{"compound": "CsMgH3", "space_group": "R-3m", "method": "r2SCAN", "B0 [GPa]": 25}
{"compound": "K2NaAlO3", "space_group": "Cmme", "method": "r2SCAN", "B0 [GPa]": 67}
{"compound": "Ti3VMo", "space_group": "P21/m", "method": "r2SCAN", "B0 [GPa]": 128}
{"compound": "CsSc2Cl7", "space_group": "P2_1/m", "method": "r²SCAN+rVV10", "B0 [GPa]": 17}
{"compound": "AgAlSeS", "space_group": "Cc", "method": "r2SCAN", "B0 [GPa]": 63}
{"compound": "Ba3CrO5", "space_group": "I4/mcm", "method": "r2SCAN", "B0 [GPa]": 78}
{"compound": "Ba2HCl2F", "space_group": "P4/nmm", "method": "r2SCAN", "B0 [GPa]": 40}
{"compound": "Li3SrPd", "space_group": "P-1", "method": "r2SCAN", "B0 [GPa]": 21}
{"compound": "IrGe", "space_group": "Pnma", "method": "r2SCAN", "B0 [GPa]": 185}
{"compound": "Bi2(SeO3)2(SeO4)", "space_group": "C2/c", "method": "r²SCAN+rVV10", "B0 [GPa]": 43}
{"compound": "TmNiGa", "space_group": "Pnma", "method": "r2SCAN", "B0 [GPa]": 106}
{"compound": "Hg3In2Se6", "space_group": "R3", "method": "r²SCAN+rVV10", "B0 [GPa]": 34}